[DFT (r2SCAN)] rhombohedral GdBN2 [R-3c] (remark: without scattering by spins): a-axis lattice thermal conductivity at 300 K (r2SCAN, phonon BTE) = 3.91 W/(m·K), b-axis lattice thermal conductivity at 300 K from the Boltzmann transport equation with r2SCAN = 3.91 W/(m·K), κL along c at 300 K (r2SCAN-BTE) = 6.04 W/(m·K), mean κ_lat at 300 K with no phonon–isotope scattering (r2SCAN phonon BTE) = 4.69 W/(m·K), largest principal value of the r2SCAN BTE lattice thermal conductivity tensor at 300 K = 6.04 W/(m·K)
[r2SCAN+rVV10] tetragonal MgCu2GeSe4 [I-42m]: a-axis lattice thermal conductivity at 300 K (r2SCAN, phonon BTE) = 5.06 W/(m·K), b-axis lattice thermal conductivity at 300 K from the Boltzmann transport equation with r2SCAN = 5.06 W/(m·K), κL along c at 300 K (r2SCAN-BTE) = 4.38 W/(m·K), phonon mean free path at 50% cumulative lattice thermal conductivity at 300 K (BTE, r2SCAN) = 116.5 nm, mean κ_lat at 300 K with no phonon–isotope scattering (r2SCAN phonon BTE) = 4.90 W/(m·K), four-phonon contribution to the total scattering rate of heat-carrying phonons at 300 K (BTE, r2SCAN) = 17.0 %